DFT results

HfWCN (P3m1), neutral N vacancy, 36-atom cell; LAK; electronic density of states near the Fermi level (within about 0.4 eV): 0.389 states/eV per atom